Computed values

* FeSe, sheet, +1% biaxial strain in its plane: LDA (remark: doubtful) work function 4.39 eV
* Cl6Li2NaRb (space group Pmm2): MACE-MPA-0+D3(BJ) (machine-learned potential) (remark: doubtful: it relaxed to a cell whose proportions differ from the given one's by over 8%) volume 23.6 Å³ per atom
* LiPd2Sn (space group Fm-3m): rev-vdW-DF2 formation energy -0.53 eV per atom
* Al2As2GaP (space group P3m1), (0001) plane strained biaxially by -2.4%: PBEsol computed band gap 0.97 eV
* Ag3Ga4 (space group I4/mmm): PBEsol density of states within about 0.2 eV of the Fermi level 0.280 states/eV per atom
* CoGeIrSi (space group P2_1), ε_[100] = -1.5%, uniaxial: PBE energy relative to the unstrained cell 1.385 meV/atom, uniaxial stress, positive in tension -2.311 GPa
* Br3CsI3RbSn (space group C2): PBEsol volume 38.7 Å³ per atom
* O9Pb3SnTi2 (space group Cm): MACE-MPA-0 (machine-learned potential) shear modulus (Hill average) 38.48 GPa, Young's modulus (Hill average) 98.69 GPa
* InGa3As4 (space group P3m1): TPSS volume 24.8 Å³ per atom
* InN6Sc4Y (space group Cm), (100) plane strained biaxially by +1%: PBEsol energy relative to the unstrained cell 2.620 meV/atom, mean in-plane stress, positive in tension 3.611 GPa
* CNNbZr (space group R3m), at p = 5 GPa: PBE lattice constant a 3.193 Å, lattice constant c 15.72 Å, density 7.544 g/cm³, mean distance to the nearest neighbour 2.238 Å, shortest distance from N to its first shell of neighbours 2.263 Å, longest distance from N to its first shell of neighbours 2.303 Å
* niobium monoxide (NbO) (space group Pm-3m), (001) plane strained biaxially by +2%: PBEsol density 7.134 g/cm³, mean distance to the nearest neighbour 2.099 Å, shortest distance from Nb to its first shell of neighbours 2.080 Å, longest distance from Nb to its first shell of neighbours 2.138 Å, strain normal to the (001) plane -0.721 %; vs experimental value: unstrained NbO (Pm-3m): density 7.26 g/cm³ (293 K)
* Cd5S2Se2Te (space group I-4m2), at p = 1 GPa: PET-MAD-S 1.6 (machine-learned potential) volume 28.0 Å³ per atom
* CdNb2O7Zn (space group C2): PBEsol (remark: doubtful) hole mass (harmonic mean over directions) 2.872 m_e
* C5Si5SnZr (space group P3m1): MACE-MPA-0 (machine-learned potential) lowest optical phonon at the zone centre (negative if imaginary) 36.72 cm⁻¹
* NbWMo2Se8 (space group Pmm2), -1.6% biaxial strain in the (010) plane: PBE+D3(BJ) longest distance from Mo to its first shell of neighbours 2.525 Å, strain normal to the (010) plane 0.662 %